| Formula | Symmetry | Functional | Equilibrium volume V$_{0}$ within the random phase approximation (RPA) [Å3/atom] |
|---|---|---|---|
| K$_{2}$NaCl$_{3}$ | P-3m1, #164 | the RPA on the volume (on PBEsol's orbitals) | 27.86 |